Simulation summary

[PBE] SnTiPb2O6 [I4mm, tetragonal]: directionally averaged hole effective mass (harmonic mean) = 0.731 m0
[mBJ] Nb2LiKO6 [R3, rhombohedral]: directionally averaged hole effective mass (harmonic mean) = 1.984 m0
[PBEsol] AlGaB2N4 [Cm, monoclinic], biaxial ε∥ = +1.2%, (001) plane: directionally averaged hole effective mass (harmonic mean) = 0.672 m0, elastic strain energy = 3.649 meV/atom, avg. in-plane stress (+ = tension) = 5.995 GPa
[PBEsol] lutetium niobate (LuNbO4) [P-4m2, tetragonal], P = 8 GPa: directionally averaged hole effective mass (harmonic mean) = 1.406 m0
[r2SCAN] Ga2B3P5 [Imm2, orthorhombic] (remark: doubtful): directionally averaged hole effective mass (harmonic mean) = 0.270 m0
[LDA] AlB5N6 [Amm2, orthorhombic], P = 4.5 GPa (remark: doubtful): directionally averaged hole effective mass (harmonic mean) = 1.133 m0
[PBEsol] In4AlN5 [C2/m], +2% biaxial strain in the (001) plane: directionally averaged hole effective mass (harmonic mean) = 0.608 m0, elastic strain energy = 9.365 meV/atom, avg. in-plane stress (+ = tension) = 6.299 GPa
[PBEsol] wurtzite tin carbide [P63mc, hexagonal], biaxial ε∥ = +1.5%, (0001) plane: directionally averaged hole effective mass (harmonic mean) = 0.203 m0, elastic strain energy = 7.151 meV/atom, avg. in-plane stress (+ = tension) = 4.643 GPa
[PBEsol] Zn3Al2SnO8 [Cm], on the lattice of Cd3Al2SnO8 (remark: doubtful): directionally averaged hole effective mass (harmonic mean) = 2.419 m0
[LAK] SnZrGe4Si2O16 [Cm, monoclinic]: directionally averaged hole effective mass (harmonic mean) = 1.520 m0
[WC] GeHf3O8 [Immm, orthorhombic]: directionally averaged hole effective mass (harmonic mean) = 1.820 m0
[PBEsol] Al2LuLaO6 [I-42m, tetragonal]: directionally averaged hole effective mass (harmonic mean) = 1.064 m0